- In3AlAs4 (space group P-43m), Er on In's site, an ordered alloy: HSE06 distance from the Er atom to its nearest neighbour, As (charge 0) 2.74 Å, displacement of the Er atom from the lattice site (charge 0) 0.02 Å